First-principles data

Crystal	Case	Theory	Remark	Energy of the heaped or upright form less the flat-lying form [eV]
3-atom Ta cluster on α-cristobalite SiO2(101) with 4.9 F per 100 Å²	no reaction with the surface	GGA-PBEsol	the same calculation in r2SCAN+rVV10 missed its lab check; rests on an intact structure that is metastable against reacting with the surface; the flat form isn't level	0.40
a 6-atom Pd cluster on bare α-Al2O3(0001)	unreacted with the surface	GGA-PBEsol	the same calculation in r2SCAN+rVV10 missed its lab check; the flat form isn't level	-0.09